CoFe6Ni2Pd3 (C2/m) by PET-OMat-S (machine-learned potential) => formation energy 0.00 eV/atom
C6MoSi4W (P3m1) by MACE-MPA-0 (machine-learned potential) => bulk modulus 185 GPa